First-principles data

| formula | system | functional | remark | Bader charge on N in the ground state [e] | q_Bader(N) with the core hole (hole charge included) [e] | increase in the adsorbate's Bader electron population with the core hole (an overestimate of the charge transfer) |
|---|---|---|---|---|---|---|
| bare β-Si3N4(0001) | N atom (bonded to 2 C and Ta, and to Si of the surface; N-C 1.49 to 1.50 Å, N-Ta 2.38 Å, N-surface Si 1.85 Å) of intact adsorbed Ta(NMe2)5, coverage 0.67 per nm² | r2SCAN on r2SCAN+rVV10 geometries | the surface is metastable, as it has a lower form; at best metastable, as a reacted form is lower | -1.47 | -1.31 | 0.20 |
| fluorinated monoclinic HfO2(-111), with 18.3 F per nm² | N atom (bonded to 2 C and Ta, and to Hf of the surface; N-C 1.49 Å, N-Ta 2.08 Å, N-surface Hf 2.36 Å) of intact adsorbed Ta(NMe2)5, coverage 0.76 per nm² | r2SCAN on r2SCAN+rVV10 geometries | the surface is metastable, as it has a lower form; a bond of the surface opens | -1.28 | -1.20 | 0.14 |